First-principles data

compound  space group  functional  mean Bader charge on yttrium atoms [e]  mean Bader charge on palladium atoms [e]  mean Bader charge on germanium atoms [e]
Ge₂Pd₃Y  P6₃/mmc  r2SCAN  1.78  -0.51  -0.13